Calculated properties

* ScBi4Mn3O12 (C2, No. 5): r²SCAN magnetization M 0.60 Bohr magnetons per atom
* BaAl4 (I4/mmm): PET-OMat-S (machine-learned potential) volume per atom 23.8 A^3/atom
* zinc-blende SiGe: RPBE volume per atom 22.6 A^3/atom
* In2Al4N3Sb3 (P3m1, No. 156): rVV10+SOC calculated bandgap energy 0.00 eV
* PaN (P63/mmc): GGA-PBEsol calculated bandgap energy 0.00 eV
* MgZnGe2O6 (Pmc21, No. 26): rigid-ion Morse (force field) shear modulus (VRH average) 123.3 GPa, isotropic Young's modulus in the Voigt–Reuss–Hill (VRH) scheme 310.4 GPa, ν (Hill average) 0.258, longitudinal wave velocity of the polycrystalline aggregate 8.021 km/s, speed of sound (shear waves, polycrystal) 4.578 km/s, Θ_D (elastic) 719.3 K
* SrLa2CoO5 (I4/mcm, No. 140): PBE+U magnetization M 0.00 Bohr magnetons per atom
* Ni8Ge5Si3 (Pm, No. 6), +3% [100]/[010] shear strain: GGA-PBE calculated bandgap energy 0.00 eV